Calculated properties

* HoRhIn (P-62m): DFT-PBEsol modulus of elasticity in shear 35 GPa, modulus of elasticity in tension 96 GPa
* SiO2 (P6222): HISS band gap calculated with HISS 8.55 eV, calculated difference between the lowest direct and fundamental band gaps (E_dir − Eg) in HISS 0.20 eV [expt.: SiO2 (phase not stated): band gap 9.0 eV (indirect)]